DFT results

Crystal  Symmetry  Case  Theory  Remark  Result
AgGaSTe  I2<sub>1</sub>2<sub>1</sub>2<sub>1</sub>  -  DFT-LDA  doubtful  orientationally averaged effective hole mass (harmonic average) 0.152 m0
AcLaSeTe<sub>3</sub>Tl<sub>2</sub>  C2/m  ε<sub>biax</sub> = +0.5% in the (001) plane  DFT (PBEsol)  -  orientationally averaged effective hole mass (harmonic average) 0.271 m0; ΔE vs. the undeformed cell 0.255 meV atom⁻¹; avg. in-plane stress (+ = tension) 0.226 GPa
MgHg2Be2Te5  R3m  -  r2SCAN meta-GGA  -  orientationally averaged effective hole mass (harmonic average) 0.271 m0
Ag<sub>3</sub>As<sub>2</sub>O<sub>8</sub>Sc  C2/m  ε<sub>biax</sub> = +2.4% in the (100) plane  DFT (PBEsol)  doubtful  orientationally averaged effective hole mass (harmonic average) 3.077 m0